Simulation summary

Na6Cr7O14 in R-3 by PBE+U -> largest spin moment on one atom 2.950 μB
rhombohedral CaLa₂VO₆ in R3̄ by PBE+U -> largest spin moment on one atom 0.970 μB
orthorhombic In₃Mn₂FeO₉ in Cmc2₁ by PBE+U -> largest spin moment on one atom 4.200 μB
rhombohedral MnBi₂Se₂Te₂ in R3m, (0001) biaxial strain, ε = -2% by LDA -> largest spin moment on one atom 4.598 μB
monoclinic Cs₆FeCoO₅ in Cm by r²SCAN -> largest spin moment on one atom 3.470 μB
triclinic KBa₃Cr₈As₈ in P1̄ by GGA-PBE -> largest spin moment on one atom 2.460 μB
monoclinic WTa₅Cr₂N₈ in C2/m by HSE06 -> largest spin moment on one atom 2.022 μB
monoclinic VRuS₄ in P2₁/c, external pressure of 5 GPa by HSEsol -> largest spin moment on one atom 2.449 μB
monoclinic MgCd₂MnS₄ in Pm, under +1.8% shear between [100] and [001] by GGA-PBEsol -> largest spin moment on one atom 4.236 μB, energy relative to the unstrained cell 0.345 meV/atom, shear stress 0.264 GPa
rhombohedral Bi₂FeAlO₆ in R3 by RPBE (remark: not the ground state) -> largest spin moment on one atom 3.745 μB
orthorhombic Na₂Li₂MnO₄ in Cmcm by PBE+U -> largest spin moment on one atom 2.960 μB
VMoN2 in P4/mmm by HSE06 (remark: doubtful) -> largest spin moment on one atom 1.511 μB
Mn2TlIn3O8 in R3m by r²SCAN -> largest spin moment on one atom 4.500 μB
tetragonal NdBi₂O₄Br in P4/mmm by LDA -> largest spin moment on one atom 3.138 μB
monoclinic Li₄CoO₃ in Cc by PBE+U -> largest spin moment on one atom 2.570 μB
MnSiN2 in Pna21, +3.6% biaxial strain in the (001) plane by GGA-PBEsol -> largest spin moment on one atom 3.612 μB, mean in-plane stress, positive in tension 10.41 GPa